Computed values

LiOH (P4/nmm) by r²SCAN → density 1.51 g/cm³, energy above competing phases -74 meV/atom, cohesive energy 3.89 eV/atom [lab value: density = 1.45 g/cm³ (298 K), cohesive energy = 1111.1 kJ/mol (298 K)]
AgMg2InSe4 (Cm) by r2SCAN+rVV10 → net magnetic moment 0.00 μB per atom